Computed values

Task: estimate the r2SCAN+rVV10 with HSE06 band edges result for LiBr (110)/BaSnO3 (100), lattice match 2.
Answer: valence-band offset (film minus the substrate) 0.713 eV and conduction-band offset (film minus the substrate) 4.26 eV

Q: What does r2SCAN+rVV10 with HSE06 band edges give for ferroelectric orthorhombic HfO2 (100)/InTaO4 (010)?
A: The valence-band offset (film minus the substrate) is 0.0684 eV and the conduction-band offset (film minus the substrate) is 0.750 eV.

Task: estimate the r2SCAN+rVV10 with HSE06 band edges result for K2Se3 (110)/GeS (100).
Answer: valence-band offset (film minus the substrate) -0.0809 eV and conduction-band offset (film minus the substrate) -0.286 eV

Q: What does r2SCAN+rVV10 with HSE06 band edges give for Ca2V2O7 (101)/rhombohedral Al2O3 (01-12), lattice match 2?
A: The valence-band offset (film minus the substrate) is -0.211 eV and the conduction-band offset (film minus the substrate) is -3.90 eV.

Q: What does r2SCAN+rVV10 with HSE06 band edges give for Fm-3m MgO(100) on P-3m1 MgBe2N2(10-11)?
A: The valence-band offset (film minus the substrate) is -2.36 eV and the conduction-band offset (film minus the substrate) is -1.09 eV.

Task: estimate the r2SCAN+rVV10 with HSE06 band edges result for InVO4 (001)/RbH (110), lattice match 2.
Answer: valence-band offset (film minus the substrate) -2.47 eV and conduction-band offset (film minus the substrate) -1.73 eV

Task: estimate the r2SCAN+rVV10 with HSE06 band edges result for BAs (111)B/SmSI (0001) (remark: 4f levels left out).
Answer: valence-band offset (film minus the substrate) 1.14 eV and conduction-band offset (film minus the substrate) -0.282 eV

Task: estimate the r2SCAN+rVV10 with HSE06 band edges result for PbZrO3 (001)/AlInP2 (100) [zincblende (110)].
Answer: valence-band offset (film minus the substrate) -2.21 eV and conduction-band offset (film minus the substrate) -0.862 eV

Q: What does r2SCAN+rVV10 with HSE06 band edges give for YCuS2 (100)/BaO (100)?
A: The valence-band offset (film minus the substrate) is 0.0866 eV and the conduction-band offset (film minus the substrate) is -0.489 eV.

Task: estimate the r2SCAN+rVV10 with HSE06 band edges result for CuAlS2 (110)/Cu2O (110).
Answer: valence-band offset (film minus the substrate) 0.0293 eV and conduction-band offset (film minus the substrate) 1.21 eV

Task: estimate the r2SCAN+rVV10 with HSE06 band edges result for Pnnm OsP2(010) on I-42d CuGaSe2(103), fit 2.
Answer: valence-band offset (film minus the substrate) -0.583 eV and conduction-band offset (film minus the substrate) -0.570 eV

Task: estimate the r2SCAN+rVV10 with HSE06 band edges result for AgCoO2 (0001)/Ta3N5 (110).
Answer: valence-band offset (film minus the substrate) 0.757 eV and conduction-band offset (film minus the substrate) 1.32 eV

Task: estimate the r2SCAN+rVV10 with HSE06 band edges result for PrBr3 (10-10)/Si (111) (remark: 4f levels left out).
Answer: valence-band offset (film minus the substrate) -2.47 eV and conduction-band offset (film minus the substrate) 0.721 eV

Q: What does r2SCAN+rVV10 with HSE06 band edges give for MgAl2C2 (10-11)/hexagonal CdS (10-10)?
A: The valence-band offset (film minus the substrate) is 1.63 eV and the conduction-band offset (film minus the substrate) is 1.96 eV.

Q: What does r2SCAN+rVV10 with HSE06 band edges give for Pnma Ca2Sn(001) on Pnma Sr2Si(001), fit 2?
A: The valence-band offset (film minus the substrate) is 0.552 eV and the conduction-band offset (film minus the substrate) is 0.140 eV.

Q: What does r2SCAN+rVV10 with HSE06 band edges give for InOF (101)/Cu2O (110)?
A: The valence-band offset (film minus the substrate) is -2.46 eV and the conduction-band offset (film minus the substrate) is -1.27 eV.

Q: What does r2SCAN+rVV10 with HSE06 band edges give for LuVO4 (100)/SnO2 (110)?
A: The valence-band offset (film minus the substrate) is -0.202 eV and the conduction-band offset (film minus the substrate) is 1.37 eV.

Task: estimate the r2SCAN+rVV10 with HSE06 band edges result for MgO (100)/SnO (001).
Answer: valence-band offset (film minus the substrate) -2.32 eV and conduction-band offset (film minus the substrate) 4.13 eV

Task: estimate the r2SCAN+rVV10 with HSE06 band edges result for Fm-3m KH(110) on Fd-3m Ge(110), fit 3.
Answer: valence-band offset (film minus the substrate) -3.86 eV and conduction-band offset (film minus the substrate) -0.0204 eV

Q: What does r2SCAN+rVV10 with HSE06 band edges give for Ge2Sb2Te5 (0001)/t-HfO2 (101)?
A: The valence-band offset (film minus the substrate) is 3.64 eV and the conduction-band offset (film minus the substrate) is -2.33 eV.

Task: estimate the r2SCAN+rVV10 with HSE06 band edges result for BiCuS2 (100)/LaOF (101).
Answer: valence-band offset (film minus the substrate) 2.51 eV and conduction-band offset (film minus the substrate) -2.68 eV

Task: estimate the r2SCAN+rVV10 with HSE06 band edges result for InSb (110)/CaTiO3 (001).
Answer: valence-band offset (film minus the substrate) 3.40 eV and conduction-band offset (film minus the substrate) -0.311 eV

Task: estimate the r2SCAN+rVV10 with HSE06 band edges result for PbTe (111)/rhombohedral Al2O3 (01-12), lattice match 2.
Answer: valence-band offset (film minus the substrate) 3.71 eV and conduction-band offset (film minus the substrate) -4.10 eV

Q: What does r2SCAN+rVV10 with HSE06 band edges give for SrMg2Sb2 (0001)/MoSe2 (0001), lattice match 2?
A: The valence-band offset (film minus the substrate) is 1.17 eV and the conduction-band offset (film minus the substrate) is 1.06 eV.

Q: What does r2SCAN+rVV10 with HSE06 band edges give for Pm-3m BaZrO3(110) on Fm-3m BaF2(110)?
A: The valence-band offset (film minus the substrate) is 1.66 eV and the conduction-band offset (film minus the substrate) is -2.49 eV.

Task: estimate the r2SCAN+rVV10 with HSE06 band edges result for ThO2 (111)/Ba2ZnN2 (001), lattice match 2.
Answer: valence-band offset (film minus the substrate) -4.68 eV and conduction-band offset (film minus the substrate) 0.169 eV

Task: estimate the r2SCAN+rVV10 with HSE06 band edges result for F-43m CdS(100) on C2/m Al2O3(100).
Answer: valence-band offset (film minus the substrate) 2.20 eV and conduction-band offset (film minus the substrate) -2.33 eV

Q: What does r2SCAN+rVV10 with HSE06 band edges give for BeO (10-10)/PrN (100) (remark: 4f levels left out)?
A: The valence-band offset (film minus the substrate) is -3.63 eV and the conduction-band offset (film minus the substrate) is 5.54 eV.

Task: estimate the r2SCAN+rVV10 with HSE06 band edges result for Si3Ge (110) [diamond structure (100)]/SrO (100).
Answer: valence-band offset (film minus the substrate) 3.00 eV and conduction-band offset (film minus the substrate) -0.947 eV

Q: What does r2SCAN+rVV10 with HSE06 band edges give for BaO (100)/CuSbS2 (001)?
A: The valence-band offset (film minus the substrate) is -0.418 eV and the conduction-band offset (film minus the substrate) is 1.17 eV.

Q: What does r2SCAN+rVV10 with HSE06 band edges give for Fm-3m Cs2PtCl6(111) on Fm-3m PbF2(111)?
A: The valence-band offset (film minus the substrate) is -0.176 eV and the conduction-band offset (film minus the substrate) is -2.45 eV.

Q: What does r2SCAN+rVV10 with HSE06 band edges give for TmOI (001)/CuAlTe2 (001) (remark: 4f levels left out)?
A: The valence-band offset (film minus the substrate) is -0.543 eV and the conduction-band offset (film minus the substrate) is 1.36 eV.